First-principles data

MgCd2ZnSb4 (P21)
functional: HSE06
computed minimum direct band gap: 0.83 eV

tetragonal scheelite BiVO4, temperature: 900, bands: hse06, carriers: electrons, doping: 19
functional: AMSET without the carriers' screening of phonons (r2SCAN's bands fitted to HSE06's, with spin-orbit coupling)
n-type Seebeck coefficient S (10¹⁹ cm⁻³, 900 K, AMSET): -582 μV K⁻¹
AMSET power factor at 900 K and optimal electron doping: 4.9 μW/(cm K²)
AMSET-calculated best-axis power factor (PF) at 900 K, maximized over electron concentration: 6.0 μW/(cm K²)
n-type power factor anisotropy at 900 K (AMSET, best-axis peak over worst-axis value at the same doping): 2.1
zT_max (n-type, 900 K, assumed κ_lat): 0.38